Compound  Space group  System  Method  Remark  Result
CGe₂Si₃  I4̄m2  C-site P, substituted fraction x = 1/5  DFT (PBE)  -  density of states within about 0.4 eV of the Fermi level 0.149 states/eV per atom
AlNZr₂ MAX phase  -  neutral Al vacancy, supercell size: 32 atoms  DFT (PBE)  -  density of states within about 0.4 eV of the Fermi level 0.477 states/eV per atom
Ge₃Si₇Sn₂  P3m1  Si-site P (site 6 of 7), dopant: P, 14.3%  DFT (PBEsol)  -  density of states within about 0.4 eV of the Fermi level 0.189 states/eV per atom
C₆Nb₃Ta₂Ti  Pm  C-site Cl (next to 1 Nb, 4 Ta and 1 Ti), dopant: Cl, 16.7%  DFT (r2SCAN)  -  density of states within about 0.4 eV of the Fermi level 0.409 states/eV per atom
Ga₂Nb₃  P4/mbm  neutral Ga vacancy, supercell size: 30 atoms  DFT (LDA)  -  density of states within about 0.4 eV of the Fermi level 0.569 states/eV per atom
Mo₂NbSe₈W  P6̄m2  Se-site Bi (site 4 of 4), substituted fraction x = 1/24  rev-vdW-DF2  -  density of states within about 0.4 eV of the Fermi level 0.387 states/eV per atom
SrRuO3  Imma  N substituting for O (5-fold site), 1 in 18  WC  -  density of states within about 0.4 eV of the Fermi level 0.459 states/eV per atom; spin polarisation near the Fermi level -26.88 %; net spin moment of the cell 8.445 μB; largest spin moment on one atom 1.285 μB
TaSiCSn  Pmm2  Al substituting for Ta, 12.5% Al  DFT (PBEsol)  -  density of states within about 0.4 eV of the Fermi level 0.453 states/eV per atom
B₄CdSn  Pmmm  Sn-site As, dopant: As, 25%  rev-vdW-DF2  doubtful  density of states within about 0.4 eV of the Fermi level 0.323 states/eV per atom
Cl₃Ti  -  2D slab  DFT (PBE)  -  density of states within about 0.4 eV of the Fermi level 0.697 states/eV per atom; spin polarisation near the Fermi level 96.88 %; largest spin moment on one atom 0.752 μB
GeNiPdSi  P2₁  Ni-site Pt, substituted fraction x = 1/8  r2SCAN+rVV10  -  density of states within about 0.4 eV of the Fermi level 0.316 states/eV per atom
CGeSiSn  Pm  -  PBE+D3(BJ)  -  density of states within about 0.4 eV of the Fermi level 0.099 states/eV per atom